Calculated properties

Crystal	Case	Method	Remark	Rice-Wang strengthening energy per solute atom (positive = strengthening, negative = embrittling), solute in its most stable site on either fracture surface [eV]
Sn at the Σ9 (114)[1-10] symmetric tilt grain boundary in fcc Rh	one solute atom per 1.23 nm²	RPBE	only its sign in r2SCAN was checked against measurements; the fracture surfaces are metastable	-1.05